calcium aluminum telluride (Ca₃Al₂Te₆) (space group R3, #146), -3% biaxial strain in the (0001) plane / DFT-LDA / computed Eg 1.25 eV
GaAl₃As₃Sb (space group P3m1, #156), +2.4% biaxial strain in the (0001) plane / B1WC / computed Eg 0.83 eV
IrAl5 (space group I4/mcm) / WC / computed Eg 0.00 eV
scandium indium nitride (ScInN₂) (space group R3m, #160), +1.5% uniaxial strain along [0001], other dimensions held / rSCAN / computed Eg 1.52 eV
In7P2As2Sb3 (space group I-4m2) / LC-ωPBE+SOC / computed Eg 4.29 eV
zinc hafnium oxide (Zn₆HfO₈) (space group Fm3̄m, #225) / HSE / computed Eg 2.98 eV
magnesium phosphide (MgP₂) (space group I4₁22, #98), on the lattice of MgAs2 / HLE17 / computed Eg 2.02 eV
Sr₂OTe (space group P4/nmm, #129), on the lattice of Ba2OTe / WC / computed Eg 1.88 eV
InScGe₂O₇ (space group C2, #5), on the lattice of YScGe2O7 / HSE / computed Eg 4.50 eV
tantalum vanadium nitride (TaV₂N₃) (space group P4/mmm, #123), on the lattice of TaNb2N3 / HSE / computed Eg 0.00 eV
strontium tantalum niobium fluoride (Sr₂TaNbF₁₄) (space group Pm, #6), +1.5% biaxial strain in the (001) plane / HSE / computed Eg 6.94 eV
strontium titanium ruthenium oxide (Sr₂TiRuO₆) (space group I4/m, #87) / PBEsol+DMFT / computed Eg 0.00 eV
Ti-Re compound Ti₅Re₃ (space group P4/mmm, #123) / GGA-PBEsol / computed Eg 0.00 eV
Nb-Ga-Al compound Nb₂GaAl₃ (space group R3̄m, #166) / HISS / computed Eg 0.00 eV
indium gallium phosphide (In₂GaP₃) (space group I4̄m2, #119), at 1 GPa / GGA-PBEsol / computed Eg 0.84 eV
gallium aluminum phosphide (Ga₂AlP₃) (space group I4̄m2, #119), +3% biaxial strain in the (001) plane / DD-r²SCANH / computed Eg 1.98 eV